Calculated properties

## hydroxylated (0001) surface of α-Al2O3 with a bridging OH density of 15.3 nm⁻², surface O atom (bonded to 2 Al, and to Al of the adsorbate; accepting an H bond from O; level with the adsorbate-free surface's top heavy atom) beside reacted AlMe (turned into CH4Al (with H from the slab, on O)), adsorbed at an areal density of 0.73/nm²
PBEsol ΔSCF on r2SCAN+rVV10 geometries results
remark: its lab check passed, but had no case like this; other products may be lower
core-level O 1s binding energy (from the vacuum level of the adsorbate-free surface, calibrated to one measured line): 534.25 eV
core-level O 1s binding-energy shift (relative to the substrate's own line): -0.09 eV

## monoclinic HfO2(010) between TiN(001) electrodes with 7.5 more O per nm², O atom (bonded to 4 Hf at 2.13 to 2.37 Å; 2.0 Å from the defect's centre; 4.5 Å into the monoclinic HfO2(010) from the electrode's outer plane) at an O vacancy (4.4 Å into the monoclinic HfO2(010) from the electrode's outer plane) in a stack
LAK ΔSCF on r2SCAN geometries results
remark: atoms' shifts narrowly missed their lab check; one small model of the interface; the oxide's binding energies are probably too high
core-level O 1s binding energy (from the Fermi level, calibrated to one measured line): 531.51 eV

## hydroxylated monoclinic HfO2(-111), with 2.3 terminal OH and 2.3 bridging OH per nm², surface O atom (bonded to 3 Hf, and to Mg of the adsorbate; 1.2 Å below the adsorbate-free surface's top heavy atom) beside intact adsorbed MgCp2, coverage 0.76 per nm²
HSE06 ΔSCF on r2SCAN+rVV10 geometries results
remark: its lab check passed, but had no case like this; partly dissociated, with a bond stretched by over 18%
core-level O 1s binding energy (from the vacuum level of the adsorbate-free surface, calibrated to one measured line): 534.94 eV
core-level O 1s binding-energy shift (relative to the substrate's own line): -0.25 eV

## Ru(0001), with a full layer of H in fcc hollows, O atom (in CH3O; bonded to C, and to 3 Ru of the surface) of reacted HCHO (turned into CH3O (with H from the slab, on Ru)), coverage 0.99 per nm²
PBEsol ΔSCF on r2SCAN+rVV10 geometries results
remark: other products may be lower
core-level O 1s binding energy (from the Fermi level, calibrated to one measured line): 531.66 eV

## (101) face of alpha-cristobalite SiO2 carrying 4.9 hydroxyls per square nanometre as single silanols, surface O atom (bonded to Si, and to In of the adsorbate; accepting an H bond from O; 0.4 Å below the adsorbate-free surface's top heavy atom) beside the adsorbed product of the step O-H* + InMe3 → O-InMe2* + CH4, adsorbed at an areal density of 0.61/nm²
HSE06 ΔSCF on r2SCAN+rVV10 geometries results
remark: its lab check passed, but had no case like this; the product may have lower forms
core-level O 1s binding energy (from the vacuum level of the adsorbate-free surface, calibrated to one measured line): 536.03 eV
core-level O 1s binding-energy shift (relative to the substrate's own line): -1.92 eV

## hydroxyl-covered hexagonal La2O3(0001) bearing 10.0 OH groups per square nanometer, O atom (in ClMoO2; bonded to Mo, and to La of the surface; accepting an H bond from O) of the adsorbed product of the step O-H* + MoO2Cl2 → O-MoO2Cl* + HCl, adsorbed at an areal density of 0.83/nm²
r2SCAN ΔSCF on r2SCAN+rVV10 geometries results
remark: its lab check passed, but had no case like this; one of several forms of this termination; the surface is metastable, as it has a lower form; the product may have lower forms; a little less sure, as it converged slowly
core-level O 1s binding energy (from the vacuum level of the adsorbate-free surface, calibrated to one measured line): 534.25 eV

## orthorhombic Hf0.5Zr0.5O2 thin film between (111)-oriented TiN electrodes, O atom (bonded to 2 Hf at 2.13 to 2.62 Å and 3 Ti at 2.17 to 2.19 Å; 1.3 Å outside the electrode's outer plane that the polarization points away from) in a stack
r2SCAN ΔSCF results
remark: atoms' shifts narrowly missed their lab check; one small model of the interface; the stack's own moments are left out; the oxide's binding energies are probably too high
core-level O 1s binding energy (from the Fermi level, calibrated to one measured line): 531.43 eV

## Ir(111) with a quarter monolayer of O adsorbed at fcc hollows in a (2×2) pattern, surface O atom (bonded to Ir, and to C of the adsorbate; 0.7 Å above the adsorbate-free surface's top heavy atom) beside reacted Mo(CO)6 (split into C5MoO5 (on Ir and O) and CO (on Ir)), adsorbed at an areal density of 0.98/nm²
r2SCAN ΔSCF on r2SCAN+rVV10 geometries results
remark: its lab check passed, but had no case like this; other products may be lower
core-level O 1s binding energy (from the Fermi level, calibrated to one measured line): 530.73 eV

## rutile GeO2(110) fluorinated to 5.6 bridging and 5.6 terminal F atoms nm⁻²
r2SCAN ΔSCF on r2SCAN+rVV10 geometries results
remark: its lab check passed, but had no case like this
core-level O 1s binding energy (interior line, about 6 Å deep, from the vacuum level, calibrated to one measured line): 539.31 eV

## Mo(110), with half a layer of O in threefold hollows (2×1), O atom (bonded to H, and to 3 Mo of the surface) of intact adsorbed OH, coverage 0.89 per nm²
r2SCAN ΔSCF on r2SCAN+rVV10 geometries results
core-level O 1s binding energy (from the Fermi level, calibrated to one measured line): 532.12 eV

## Si(100)-(2×1):H with H–Si–Si–H dimers, O atom (in C5H9O2; bonded to C, and to Si of the surface; accepting an H bond from O) of reacted acetylacetone (enol) (turned into C5H9O2 (with H from the slab, on Si)), adsorbed at an areal density of 0.85/nm²
r2SCAN ΔSCF on r2SCAN+rVV10 geometries results
remark: other products may be lower
core-level O 1s binding energy (from the vacuum level of the adsorbate-free surface, calibrated to one measured line): 536.33 eV

## bare MgO(100), O atom (bonded to 2 H, and to Mg of the surface; donating an H bond to O) of intact adsorbed H2O, coverage 0.71 per nm²
PBEsol ΔSCF on r2SCAN+rVV10 geometries results
core-level O 1s binding energy (from the vacuum level of the adsorbate-free surface, calibrated to one measured line): 537.83 eV
core-level O 1s binding-energy shift (relative to the substrate's own line): 3.79 eV

## hydroxylated anatase TiO2(001) at a terminal OH coverage of 4.7 nm⁻², surface O atom (bonded to Mo of the adsorbate; 3.0 Å above the adsorbate-free surface's top heavy atom) beside reacted MoF6 (split into F5MoO (with O from the slab, on Ti) and F (on Ti)), adsorbed at an areal density of 0.78/nm²
HSE06 ΔSCF on r2SCAN+rVV10 geometries results
remark: its lab check passed, but had no case like this; the real surface's full reconstruction is left out; other products may be lower; less sure, as electrons probably drifted into a level that the hole pulls down
core-level O 1s binding energy (from the vacuum level of the adsorbate-free surface, calibrated to one measured line): 538.85 eV
core-level O 1s binding-energy shift (relative to the substrate's own line): 3.10 eV

## HfO2/SiO2 on Si(001) (model 2), mean line of the regular O atoms inside the amorphous SiO2 on the channel's upper face in a stack
HSE06 ΔSCF results
remark: one small model of the interface
core-level O 1s binding energy (from the valence band maximum of Si, calibrated to one measured line): 532.25 eV

## bare monoclinic ZrO2(-111), surface O atom (bonded to 3 Zr, and to C of the adsorbate; 0.3 Å below the adsorbate-free surface's top heavy atom) beside intact adsorbed HCOOH, coverage 0.75 per nm²
r2SCAN ΔSCF on r2SCAN+rVV10 geometries results
remark: its lab check passed, but had no case like this; at best metastable, as a reacted form is lower
core-level O 1s binding energy (from the vacuum level of the adsorbate-free surface, calibrated to one measured line): 536.78 eV
core-level O 1s binding-energy shift (relative to the substrate's own line): 1.63 eV
initial-state part of the O 1s shift (relative to the substrate's own line): 0.81 eV
final-state (screening) part of the O 1s shift (relative to the substrate's own line): 0.82 eV